## BaPdGe2 in Pmmn
DFT-r2SCAN results
N(E_F): 0.30 per eV per atom